Calculated properties

1. MoSi2C3 (P63mc, no. 186): AM05 average DOS within approximately ±0.4 eV of the Fermi level 0.311 states/eV per atom